{"compound": "N4RaV2", "space_group": "I4/mmm", "method": "r2SCAN", "enthalpy of formation [eV/atom]": -1.08}
{"compound": "ScF3 (scandium(III) fluoride)", "space_group": "P-3c1", "method": "r2SCAN", "enthalpy of formation [eV/atom]": -4.09, "experiment": "ScF3 (Pm-3m): formation enthalpy -1629.2 kJ/mol (298 K)"}
{"compound": "BaH4Zn", "space_group": "F-43m", "method": "r2SCAN", "enthalpy of formation [eV/atom]": -0.37}
{"compound": "TiOF2 (titanyl fluoride)", "space_group": "P3_121", "method": "r2SCAN", "enthalpy of formation [eV/atom]": -3.56}
{"compound": "Li2Zn2O3", "space_group": "C2/m", "method": "r2SCAN", "enthalpy of formation [eV/atom]": -1.70}
{"compound": "ZrTeI", "space_group": "P-1", "method": "r2SCAN+rVV10", "enthalpy of formation [eV/atom]": -1.04}
{"compound": "Hg5Mg6", "space_group": "Ibam", "method": "r2SCAN", "enthalpy of formation [eV/atom]": -0.19}
{"compound": "As3Cu", "space_group": "Im-3m", "method": "r2SCAN", "enthalpy of formation [eV/atom]": 0.20}